DFT results

formula & symmetry & case & theory & remark & result \\
\hline
MgAu4Sn & F-43m & - & PBEsol & - & B$_0$ 117 GPa \\
AgGaHg$_2$S$_4$ & I$\bar{4}$2m, tetragonal & - & PBEsol & - & volume per atom 23.1 Å^3/atom \\
AlIn$_2$LaZn & I$\bar{4}$m2, tetragonal & on the lattice of MgLaZnIn2 & HSE06 & - & density of states within about 0.2 eV of the Fermi energy 0.366 states/eV per atom \\
Al$_5$GaN$_5$Sb & R3, rhombohedral & - & PET-OMAD-S (machine-learned potential) & without LO-TO splitting & ω$_{max}$(Γ) 684 1/cm \\